LiSi2O4(OH) (C2/m) | HSE06 | computed min. direct gap: 6.37 eV
W2O5 (Cmmm) | r²SCAN | atomic volume: 13.2 Å³ per atom
Sc3PtGe3 (C2/m), (20-1) surface | r²SCAN | WF: 3.26 eV
BaSrCaMoO6 (F-43m, #216) | r²SCAN | formation enthalpy: -2.92 eV atom⁻¹
Mg7Pt2Au2 (Imm2, #44) | the RPA on a reaction (on r²SCAN's orbitals) | ΔE_RPA for release of Mg(s): 0.17 eV per Mg atom
chalcopyrite LiInSe2 (I-42d) | the RPA on the bulk modulus (on r²SCAN's orbitals) | B_0 (RPA): 36 GPa
D019 Mg3Cd | r²SCAN+rVV10 | net magnetization: 0.00 μB/atom
monoclinic vanadium sesquioxide, gap: own, wavelength: 589, thickness: 500 | r²SCAN+U with independent particles and r²SCAN+U's gap, at long wavelengths | zero-frequency IPA refractive index n(0): 2.77 | static birefringence Δn (IPA): 0.512